First-principles data

a single Au adatom on Mg(0001)
functional: r2SCAN+rVV10
distance to the nearest Mg atom (at its lowest site): 2.58 Å
height above the clean surface's outermost atom (at its lowest site): 1.60 Å
magnitude of its Hirshfeld spin moment (at its lowest site): 0.00 μB
energy in the hcp hollow less that in the fcc hollow: -0.014 eV